Calculated properties

With r2SCAN, we obtain for the (10-10) face of hexagonal NiNb3S6 [P6322] (a half-occupied layer of Nb2S4 termination above NiNb2S4) a workfunction of 4.51 eV.
Calculations on a H_i center in monoclinic hafnium trisulphide (HfS3) [P21/m] (in the growth that favours it most) with r²SCAN+rVV10 with HSE06 band edges yield a defect formation energy at the valence band maximum (q = +1) of 0.36 eV, a defect formation energy at the valence band maximum (q = 0) of 1.90 eV and a defect formation energy at the valence band maximum (q = -1) of 2.43 eV.
With r2SCAN, we obtain for the (201) face of orthorhombic CuSbSe [Pnma] (Cu termination above Sb) a workfunction of 4.52 eV.
With HSE06, we obtain for F_O–H_i in wurtzite beryllium monoxide [P63mc] (remark: some electrons of F_O–H_i(-4) may be the host's own; F_O–H_i(-4) may not be converged) a metastable E(4-/3-) - E_VBM of 8.59 eV and a metastable E_CBM - E(4-/3-) of 0.99 eV.
Calculations on the (20-1) surface of Ca3Ag4In2 [C2/m] (ending in half a plane of Ca over In) with r2SCAN yield an outward relaxation of surface Ca atoms relative to the slab center of -0.42 Å.
Calculations on a V_Zn center in stannite CuZn2InSe4 (in the growth that favours it most) with r²SCAN with HSE06 band edges (remark: further charges may be stable) yield a defect formation energy at the valence band maximum (q = +2) of 2.34 eV, a defect formation energy at the valence band maximum (q = -1) of 1.99 eV and a defect formation energy at the valence band maximum (q = -2) of 2.34 eV.
With r²SCAN+rVV10 with HSE06 band edges, we obtain for a V_Se center in trigonal Mg2In2Se5 [P-3m1] (site 1a at 0 0 0) (remark: further charges may be stable) an E(1+/2+) - E_VBM of 1.39 eV, an E_CBM - E(1+/2+) of 0.06 eV, an E(0/1+) - E_VBM of 1.43 eV and an E_CBM - E(0/1+) of 0.01 eV.
Calculations on hexagonal SnSeS [P63mc] with r²SCAN+rVV10 yield an energy above hull (E_hull) of 15 meV per atom, a cohesive energy of 3.55 eV atom⁻¹, a D_calc of 5.13 g cm⁻³ and a ΔE_f with SOC of -0.462 eV atom⁻¹.
Calculations on Tm on Ca's site in Ca3SiO [Pnma] (site 4c at -0.0 0.25 0.04, in the growth that favours it most) with r²SCAN with HSE06 band edges (remark: further charges may be stable) yield a defect formation energy at the valence band maximum (q = +1) of -0.12 eV and a defect formation energy at the valence band maximum (q = 0) of 0.49 eV.
Calculations on the (010) face of orthorhombic LiNdTi2O6 [Pmc21] (2 O termination above O and Li) with r2SCAN yield a surface energy per unit area of 1.19 J/m2.
Calculations on a H_i center in chalcopyrite zinc silicon diphosphide (in the growth that favours it most) with r²SCAN with HSE06 band edges yield a defect formation energy at the valence band maximum (q = +1) of 0.75 eV and a defect formation energy at the valence band maximum (q = -1) of 3.40 eV.
Calculations on a Sn_Bi center in triclinic SrBi6O4(PO4)4 [P-1] (site 2i at 0.19 0.7 0.67, in the growth that favours it most) with r²SCAN with HSE06 band edges (remark: further charges may be stable) yield a defect formation energy at the valence band maximum (q = +1) of -1.05 eV, a defect formation energy at the valence band maximum (q = 0) of 1.37 eV and a defect formation energy at the valence band maximum (q = -1) of 3.67 eV.
Calculations on a Li_Mg center in kesterite-type copper magnesium tin selenide (in the growth that favours it most) with r²SCAN with HSE06 band edges yield a defect formation energy at the valence band maximum (q = 0) of 0.73 eV and a defect formation energy at the valence band maximum (q = -1) of 0.78 eV.
Calculations on the (001) surface of BaCoN3 [C2/m] (ending in N over N and Ba) with r2SCAN yield a surface energy per unit area of 0.35 J/m2.
With r2SCAN, we obtain for the (001) face of triclinic Rb4B9S9 [P-1] (Rb termination above S) an outward relaxation of surface Rb atoms relative to the slab center of -0.10 Å.
Calculations on triclinic Y3BiO7 [P-1] with r2SCAN yield a ΔE_f of -3.00 eV atom⁻¹.
Calculations on a V_Ag^{0} center in proustite (silver orthothioarsenite) (Ag-rich) with r2SCAN yield an unrelaxed formation energy E_f of 0.52 eV.
With HSE06, we obtain for the (100) surface of In4AsP3 [P-43m] (ending in half a plane of P over 2 In, from the bulk band edges) an ionisation energy of 5.58 eV.
With r2SCAN, we obtain for the (111) face of cubic ZnMn2S4 [Fd-3m] (Mn termination above Zn and, on the other side, Zn termination above 3 S) a mean specific surface energy of 0.68 J/m2 and an average isotropic surface stress (positive = tensile) of -0.4 N/m.
With r²SCAN+rVV10 with HSE06 band edges, we obtain for an Au_Mo center in 2H-molybdenum(IV) sulfide [P63/mmc] an E(0/1+) - E_VBM of 0.14 eV, an E_CBM - E(0/1+) of 1.33 eV, an E(1-/0) - E_VBM of 0.72 eV, an E_CBM - E(1-/0) of 0.75 eV, an E(2-/1-) - E_VBM of 1.25 eV and an E_CBM - E(2-/1-) of 0.23 eV.
Calculations on a Lu_Cu center in orthorhombic SrLuCuS3 [Cmcm] (in the growth that favours it most) with r²SCAN with HSE06 band edges (remark: further charges may be stable) yield a formation energy with the Fermi level at midgap of 3.17 eV.
With HSE06, we obtain for the (100) face of tetragonal TiSn2O4 [P42/mbc] (Sn (out of SnO2) termination above 2 O (out of SnO2) and Sn, from the bulk band edges) an ionisation energy of 4.71 eV.
With r2SCAN, we obtain for the (100) face of orthorhombic Co3Ga [Pmmn] (Co3Ga termination above Co3Ga) a site-projected magnetic moment of the outermost Co atoms of 1.90 μB.
Calculations on a V_In center in orthorhombic Ba2BiInSe5 [Cmc21] with HSE06 yield an E(1+/3+) - E_VBM of 0.33 eV, an E_CBM - E(1+/3+) of 1.45 eV, an E(1-/1+) - E_VBM of 0.86 eV, an E_CBM - E(1-/1+) of 0.92 eV, an E(3-/1-) - E_VBM of 1.21 eV and an E_CBM - E(3-/1-) of 0.57 eV.